First-principles data

* zirconium aluminum oxynitride glass (Zr0.95Al0.05O1.486N0.326): r²SCAN (remark: a learned potential made the glass) static dielectric constant 26.893
* HfLaSiOx glass (Hf:La:Si = 76:19:5): r²SCAN (remark: a learned potential made the glass) static dielectric constant 21.464
* Ge0.36Se0.35Te0.29 glass: r²SCAN (remark: a learned potential made the glass) static dielectric constant 16.469
* Ta0.75Al0.14Zr0.11O2.31 glass: r²SCAN (remark: a learned potential made the glass) static dielectric constant 16.235
* amorphous Sn43In25Ge21Ga11 oxide: r²SCAN (remark: a learned potential made the glass) static dielectric constant 13.666
* amorphous Si24S53Se13Te10: r²SCAN (remark: a learned potential made the glass) static dielectric constant 5.984
* amorphous In16Ge6Te61Se17: r²SCAN (remark: a learned potential made the glass) static dielectric constant 24.987
* amorphous Al52B35P13 oxide: r²SCAN (remark: a learned potential made the glass) static dielectric constant 5.233